Calculated properties

With PBEsol, we obtain for AgAl (space group Cmmm, orthorhombic) a computed bandgap of 0.00 eV.